DFT results

polar orthorhombic (Pca21) HfO2 with La on 3.12% of the cation sites and Ta on 3.12% of the cation sites (stress-free, one quasi-random Hf30LaTaO64 cell, single domain, axis 1 the long one and 3 along the polarization as counted from fluorite) was studied in r2SCAN (remark: not checked against measurements), where its piezoelectric constant e33 equals -1.39 C/m2, its piezoelectric constant e31 equals -2.10 C/m2, its piezoelectric constant e32 equals -1.49 C/m2, its piezoelectric constant e15 equals -0.32 C/m2 and its piezoelectric constant e24 equals 0.66 C/m2.

Within transition-state theory on ωB97M-V//r2SCAN+rVV10, the reaction C2H5O* → C2H4 + OH* at a full inhibitor layer of ethanol (bound by EtOH + OH* → C2H5O* + H2O; 3.4 per nm²) on model native oxide of Mo: a-MoO3, 4.1 OH nm⁻² (1.46 nm² cell) (remark: r2SCAN+rVV10 missed its lab check on layers' densities and losses; from a constrained structure, not a true saddle; one patch of a glass that a learned potential made; with estimated vibrations) is found to have a log10 of the forward rate coefficient in s⁻¹ at 250 °C of -4.1.